DFT results

* TaNbCo3Ag (R3m): DFT-r2SCAN density 11.33 g/cm^3, avg. NN distance r<sub>NN</sub> 2.526 Å, lattice parameter a 4.857 Å, cell length c 12.02 Å, average of the 6 shortest interatomic distances from the Ag site 2.445 Å
* TaV3Ge2C2 (P3m1): MACE-MPA-0 (machine-learned potential) elastic modulus C<sub>44</sub> 115.3 GPa, ν<sub>VRH</sub> 0.276, polycrystalline P-wave velocity 6.250 km s⁻¹, isotropic aggregate V<sub>S</sub> 3.478 km s⁻¹, Debye temperature from elastic constants 497.6 K